Calculated properties

trigonal HgMnTeO₆ (P3̄1c, No. 163) by r2SCAN+U → volume per atom 12.3 Å³ per atom
orthorhombic Ni₈Cu₃Ga₄Ge₄ (Amm2, No. 38) by r2SCAN → shear modulus 68 GPa, Young's modulus 177 GPa
triclinic CuGa₃Se₅ (P1, No. 1), neutral vacant copper site by r2SCAN+rVV10 → vacancy-induced change in total magnetic moment 0.00 Bohr magnetons
monoclinic Zn₂P₂Se₆ (zinc phosphorus triselenide) (C2/m, No. 12) by vdW-DF3-opt2 → calculated band gap Eg 1.00 eV